DFT results

YCrO4F (C2/m) | HSE06 with independent particles | constringence from HSE06 hybrid-functional bands: 18.3 | ion-clamped IPA dielectric constant computed on HSE06 bands: 3.68 | HSE06 absorption coefficient at 193 nm: 65.56 per μm